AlY2BN4 (#187) by r2SCAN meta-GGA → ρ_calc 3.882 g/cm^3, mean nearest-neighbour (NN) spacing 1.871 Å, length of lattice vector a 3.713 Å, c lattice constant 9.731 Å, mean bond length between the Y site and its 5 nearest neighbours 2.316 Å
Al2PSb (#1) by SevenNet-0 (machine-learned potential) → volume per atom 24.8 Å3/atom